Task: estimate the PBEsol on HSE06 geometries result for a carbon–germanium defect pair (CO–GeZr) in monoclinic zirconium oxide (charge -1, spin 1/2, on the O site with 4 Zr at a mean 2.21 Å, about C1 symmetry, nucleus: Zr with 6 O at 2.02 to 2.34 Å and 1 C at 2.32 Å, 2.32 Å from the atom with the most spin) (remark: this charge is never the stable one; the isotropic part lacks core polarization).
Answer: axial hyperfine parameter b of ⁹¹Zr (defined by A∥ = a + 2b) -4.02 MHz